First-principles data

CoNiGeSi (space group P21), (100) surface, film thickness 4.6 Å by PBE -> E_surf 0.94 J/m^2
ZrTiO4 (zirconium titanate) (space group Pmma), (100) surface, film thickness 7.8 Å by PBEsol -> E_surf 0.76 J/m^2